DFT results

At the HSE06 level, an O atom (bonded to 2 Si at 1.62 to 1.65 Å with an angle of 139°; 4.0 Å from the defect's centre; at the interface) at a Si dangling bond (backed by three Si, a centre of the Pb family) (charge +1; 2.0 Å into the Si from the interface) in a stack of structural model 2 of SiO2 on (111)-oriented Si (remark: one small model of the interface) shows a q_IAO(O) in the ground state of -0.90 e.